Task: estimate the DFT (PBEsol) result for the (11-20) surface of Ti4SiC2Sb [P-6m2] (6.2 Å film).
Answer: work function φ 3.58 eV

Q: What does rev-vdW-DF2 give for a two-dimensional crystal of SnGeSe3 [No. 162] (1 layer)?
A: The cleaving energy is 0.31 J m-2.